crystal  case  functional  shortest nonbonded distance from adsorbate Cl to surface S [Å]  largest change in Si-Cl bond length on adsorption [Å]  largest change in Si-C bond length on adsorption [Å]  largest change in C-H bond length on adsorption [Å]
SiMeCl3 adsorbed on a free monolayer of MoS2  coverage 0.72 per nm², intact  r²SCAN+rVV10  3.66  0.004  -0.002  0.000